At the rev-vdW-DF2//r²SCAN+rVV10 level, the reaction SiH4(g) + Cl* → H* + SiH3Cl(g) (exchange with a surface group; the two bonds swap partners) at a surface Si atom on Cl-terminated Si(001)-(2×1) under −3.0% in-plane strain (lateral cell area of 2.22 nm²) (remark: not checked against measurements; includes a rearrangement after desorption) shows a ΔE_des of the gaseous product of -0.33 eV.
According to HSE06 (partly with r²SCAN force constants) + T-matrix and Boltzmann transport, a Zr-for-Ga substitution in GaAs (+1 charge state, 1 × 10²⁰ defects per cm³, excluding phonon scattering by free carriers) (remark: the same calculation in r2SCAN missed its lab check on dopants that give free carriers; the defect's scattering is probably a little low; from a small supercell, whose images affect the defect strongly) has a LTC at 300 K with the defect modelled solely by changes in interatomic force constants of 25.9 W/m·K.
At the PBE0-D3(BJ) level, gaseous SnCl4(NH2Me) shows a Sn-L bond length (L bound through Cl) of 2.335 angstrom, a Sn-L bond length (L bound through N) of 2.327 angstrom, an intrinsic atomic orbital partial charge on the central tin of 1.29 e and a QTAIM charge on the central Sn of 2.12 e.
At the DFT (r2SCAN) level, an O atom (bonded to 1 In and 2 Ga; 3.40 Å from the defect) at interstitial H (charge -1; as a hydroxyl; nearest metals Zn at 2.5 Å, Zn at 2.6 Å, Zn at 2.6 Å, In at 2.9 Å and In at 2.9 Å) in amorphous In-Ga-Zn oxide (In:Ga:Zn = 5:1:3) (remark: such values missed their lab check; a learned potential made the glass; metals trap two of the electrons, and in HSE06 such forms are almost never as stable as charge +1; includes a lasting rearrangement of the glass) shows a C_Q(¹⁷O) of 4.94 MHz and a ηQ of 0.20.
According to r²SCAN+rVV10, a surface Ir atom (bonded to 9 Ir, and to C of the adsorbate; 0.2 Å above the adsorbate-free surface's top heavy atom; one of 2 alike) beside the adsorbed product of the step ZnEt* → Zn* + Et* (earlier: ZnEt2 dissociates at its bond to Et) on Ir(111) (clean surface) (θ = 0.98 nm⁻²) (remark: the product may have lower forms) has a length of the shortest iridium–iridium bond of 2.70 angstrom, a max. Ir-Ir bond distance of 2.79 angstrom and an iridium–carbon bond distance to the adsorbate of 2.12 angstrom.
According to r²SCAN on HSE06 geometries, Mg on Si's site next to a vacancy of C in 4H-SiC (P63mc) (4H polytype, charge +1, spin 1/2, on the hexagonal site of Si and the quasi-cubic site of C, about C1 symmetry, nucleus: C with 4 Si at 1.88 to 1.89 Å, 2.91 Å from the atom with the most spin, the 3rd highest in isotropic coupling's size of 3 such) (remark: in a test radical the isotropic part was over 25% off the all-electron value) has a ¹³C Fermi contact term a of 14.1 MHz and an anisotropic ¹³C HFC A_aniso (A∥ = A_iso + 2A_aniso) of 6.19 MHz.
According to DFT (r2SCAN), an O vacancy near the interface of amorphous SiO2 on amorphous InGaZnO4 (1.5 Å into the amorphous SiO2 from interface 2, at a site bonded to 2 Si) (remark: one site in one model; shallow levels aren't counted; includes a wider rearrangement of the stack) has a most stable charge state over the full EF range of the a-InGaZnO4 bandgap of 2 e.
According to PBE0-D3(BJ)//ωB97X-D3(BJ), gaseous TaClBr (name: bromochlorotantalum) (remark: not checked against measurements; a ground state's spin is unsure) has a vertical IP of 8.02 eV, an ionization energy (adiabatic) of 7.67 eV, a vertical electron affinity of 1.35 eV, an adiabatic electron affinity (AEA) of 1.37 eV and a vertical detachment energy (VDE) of the anion of 1.43 eV.